Computed values

formula; symmetry; system; method; result
orthorhombic Fe1 Ni4; No. 65; transition: Curie; r2SCAN linear response; "T_C^MFA (linear response) 1760 K; linear-response Curie–Weiss temperature Θ_CW 1760 K; energy width of the spin-wave dispersion from a linear-response (LR) calculation 216 meV"
tetragonal Co4 Ge1 Mn3; No. 139; transition: Curie; r2SCAN linear response; "T_C^MFA (linear response) 1100 K; linear-response Curie–Weiss temperature Θ_CW 986 K; energy width of the spin-wave dispersion from a linear-response (LR) calculation 526 meV; magnon stiffness (linear response) 483 meV Å²"